Compound & Space group & System & Method & Remark & ΔHf [eV atom⁻¹] \\
\hline
triclinic Pb5SnS4Se2 & No. 1 & - & GGA-PBEsol & - & -0.54 \\
Mg5ZnSSe5 & Pm & - & PET-OMat-S (machine-learned potential) & - & -1.17 \\
orthorhombic WTiV2O8 & No. 65 & - & LDA & - & -2.82 \\
orthorhombic LaCrSn4 & No. 51 & - & GGA-PBE & - & -0.20 \\
monoclinic NiCuAl5 & No. 8 & - & BLYP & doubtful: it includes the strain energy of another functional's geometry & -0.22 \\
ilmenite-type zinc metagermanate & No. 148 & - & r²SCAN & - & -1.79 \\
monoclinic IrPtNi2Si4 & No. 6 & - & GGA-PBE & doubtful: it includes the strain energy of another functional's geometry & -0.58 \\
InVC2 & P3m1 & P3m1 order with 50% unlike pairs & SevenNet-l3i5 (machine-learned potential) & doubtful: a label or description may not fit the structure that was computed & 0.70 \\